Simulation summary

1. Pd/AlP (110) interface: r2SCAN with HSE06 band edges (remark: this method failed a lab check: a barrier's change between two contacts on one III–V crystal; this method failed a lab check: a barrier's change between two nitrides or other such compounds on Si or Ge) Schottky barrier height for electrons 0.882 eV, Schottky barrier height for holes 1.38 eV
2. film of ZrSi2 (010) on La2O2Se (01-11): r2SCAN+rVV10 with HSE06 band edges (remark: this method failed a lab check: a barrier's change between two metals on one substrate) Schottky barrier height for electrons 0.787 eV, Schottky barrier height for holes 2.47 eV
3. film of MnIr (110) on CrGeTe3 (0001): r2SCAN+rVV10 with HSE06 band edges (remark: this method failed a lab check: a barrier's change between two metals on one substrate) Schottky barrier height for electrons 0.280 eV, Schottky barrier height for holes 0.380 eV
4. film of Ac (100) on MgBe2N2 (10-11): r2SCAN+rVV10 with HSE06 band edges (remark: this method failed a lab check: a barrier's change between two metals on one substrate) Schottky barrier height for electrons 2.73 eV, Schottky barrier height for holes 2.69 eV
5. film of Al (111) on La2O2Se (0001), coincidence cell 3: r2SCAN+rVV10 with HSE06 band edges (remark: this method failed a lab check: a barrier's change between two metals on one substrate) Schottky barrier height for electrons 0.742 eV, Schottky barrier height for holes 2.52 eV
6. Cr (110) on a MgO (001) substrate: r2SCAN+rVV10 with HSE06 band edges Schottky barrier height for electrons 2.76 eV
7. Fm-3m Al(111) on P-1 Nb2Se9(010), fit 2: r2SCAN+rVV10 with HSE06 band edges (remark: this method failed a lab check: a barrier's change between two metals on one substrate) Schottky barrier height for electrons 0.972 eV, Schottky barrier height for holes 0.517 eV
8. R3m NiS(10-11) on Pnma SrCO3(100): r2SCAN+rVV10 with HSE06 band edges (remark: this method failed a lab check: a barrier's change between two metals on one substrate) Schottky barrier height for electrons 3.57 eV, Schottky barrier height for holes 2.84 eV
9. film of Th (110) on 4H SiC (11-20), coincidence cell 3: r2SCAN+rVV10 with HSE06 band edges (remark: this method failed a lab check: a barrier's change between two metals on one substrate) Schottky barrier height for electrons 1.54 eV, Schottky barrier height for holes 1.60 eV
10. Cu(001) on Hf-ended SrHfO3(010) (orthorhombic perovskite structure): r2SCAN+rVV10 with HSE06 band edges Schottky barrier height for electrons 2.39 eV
11. film of Ir (100) on LaScO3 (100): r2SCAN+rVV10 with HSE06 band edges (remark: this method failed a lab check: a barrier's change between two metals on one substrate) Schottky barrier height for electrons 2.57 eV, Schottky barrier height for holes 3.27 eV
12. film of Zr (10-11) on AgInTe2 (110): r2SCAN+rVV10 with HSE06 band edges (remark: this method failed a lab check: a barrier's change between two metals on one substrate) Schottky barrier height for electrons -0.0446 eV, Schottky barrier height for holes 0.841 eV
13. film of NdTe (100) on NdS2 (100): r2SCAN+rVV10 with HSE06 band edges (remark: this method failed a lab check: a barrier's change between two metals on one substrate; 4f levels left out) Schottky barrier height for electrons -0.531 eV, Schottky barrier height for holes 1.55 eV
14. film of Ni3P (110) on Ag2BaS2 (0001): r2SCAN+rVV10 with HSE06 band edges (remark: this method failed a lab check: a barrier's change between two metals on one substrate) Schottky barrier height for electrons 0.733 eV, Schottky barrier height for holes 1.25 eV
15. film of TiAlN2 (001) [rock salt (100)] on TeO2 (101): r2SCAN+rVV10 with HSE06 band edges (remark: this method failed a lab check: a barrier's change between two metals on one substrate) Schottky barrier height for electrons 0.727 eV, Schottky barrier height for holes 3.40 eV
16. film of LaMg (111) on hexagonal MoS2 (0001): r2SCAN+rVV10 with HSE06 band edges (remark: this method failed a lab check: a barrier's change between two metals on one substrate) Schottky barrier height for electrons 0.424 eV, Schottky barrier height for holes 1.02 eV
17. film of Cu (100) on ferroelectric orthorhombic HfO2 (100): r2SCAN+rVV10 with HSE06 band edges (remark: this method failed a lab check: a barrier's change between two metals on one substrate) Schottky barrier height for electrons 1.63 eV, Schottky barrier height for holes 4.41 eV
18. film of SrMg (100) on YCuO2 (11-20): r2SCAN+rVV10 with HSE06 band edges (remark: this method failed a lab check: a barrier's change between two metals on one substrate) Schottky barrier height for electrons 1.13 eV, Schottky barrier height for holes 2.80 eV
19. Pm-3m SrTl(110) on F-43m InSb(110): r2SCAN+rVV10 with HSE06 band edges (remark: this method failed a lab check: a barrier's change between two metals on one substrate) Schottky barrier height for electrons -0.272 eV, Schottky barrier height for holes 0.361 eV
20. Co (0001) on a La-terminated La2SiO5 (010) substrate: r2SCAN+rVV10 with HSE06 band edges Schottky barrier height for electrons 2.32 eV
21. ML Sb2Te3 contacted by PtTe2: r2SCAN+rVV10 with HSE06 band edges (remark: this method failed a lab check: a barrier's change between two contacts, against spectra) Schottky barrier height for electrons -0.0707 eV, Schottky barrier height for holes 0.805 eV
22. Os (0001) on an AlF3 (01−12) substrate: r2SCAN+rVV10 with HSE06 band edges Schottky barrier height for electrons 2.63 eV
23. Li on Cd2SeTe(001): r2SCAN with HSE06 band edges (remark: this method failed a lab check: a barrier's change between two contacts on one III–V crystal; this method failed a lab check: a barrier's change between two nitrides or other such compounds on Si or Ge) Schottky barrier height for electrons -0.645 eV, Schottky barrier height for holes 1.74 eV
24. film of Ti2AlC (0001) on Cu2GeSe3 (010): r2SCAN+rVV10 with HSE06 band edges (remark: this method failed a lab check: a barrier's change between two metals on one substrate) Schottky barrier height for electrons -0.170 eV, Schottky barrier height for holes 0.653 eV
25. film of BaPd (010) on SrCN2 (01-12): r2SCAN+rVV10 with HSE06 band edges (remark: this method failed a lab check: a barrier's change between two metals on one substrate) Schottky barrier height for electrons 0.905 eV, Schottky barrier height for holes 3.50 eV
26. Au (111) on a Mg-terminated KMgF3 (001) substrate: r2SCAN+rVV10 with HSE06 band edges Schottky barrier height for electrons 5.45 eV
27. film of Cu (111) on CaI2 (0001): r2SCAN+rVV10 with HSE06 band edges (remark: this method failed a lab check: a barrier's change between two metals on one substrate) Schottky barrier height for electrons 1.12 eV, Schottky barrier height for holes 3.15 eV
28. Pm-3m NdZn(111) on P-3m1 Ag2BaS2(0001): r2SCAN+rVV10 with HSE06 band edges (remark: this method failed a lab check: a barrier's change between two metals on one substrate; 4f levels left out) Schottky barrier height for electrons -0.00865 eV, Schottky barrier height for holes 2.00 eV
29. film of Cr2AlC (0001) on Gd3GaO6 (110): r2SCAN+rVV10 with HSE06 band edges (remark: this method failed a lab check: a barrier's change between two metals on one substrate; 4f levels left out) Schottky barrier height for electrons 2.16 eV, Schottky barrier height for holes 3.16 eV
30. film of Co2MnGe (100) on monoclinic Al2O3 (100): r2SCAN+rVV10 with HSE06 band edges (remark: this method failed a lab check: a barrier's change between two metals on one substrate) Schottky barrier height for electrons 1.86 eV, Schottky barrier height for holes 4.78 eV
31. film of CuAl (001) on RbLaS2 (0001), coincidence cell 2: r2SCAN+rVV10 with HSE06 band edges (remark: this method failed a lab check: a barrier's change between two metals on one substrate) Schottky barrier height for electrons 3.06 eV, Schottky barrier height for holes 0.366 eV
32. Pm-3m YZn(110) on F-43m NbRuSb(110): r2SCAN+rVV10 with HSE06 band edges (remark: this method failed a lab check: a barrier's change between two metals on one substrate) Schottky barrier height for electrons 0.330 eV, Schottky barrier height for holes 0.663 eV